{"compound": "Si-site C near the boundary between SiO2 and polar-face 4H-SiC", "system": "interface 2: SiO2 on C-face 4H-SiC(000-1), depth in SiC: 1.4 Å, nearest neighbors of site: 4 C", "method": "HISS", "remark": "one site in one model; one charge is only metastable; includes a wider rearrangement of the stack; the same calculation in HSE06 missed its lab check", "position of the 0/-2 charge transition level relative to the valence-band maximum of 4H-SiC [eV]": 3.93, "position of the -1/-2 charge transition level relative to the valence-band maximum of 4H-SiC [eV]": 3.91}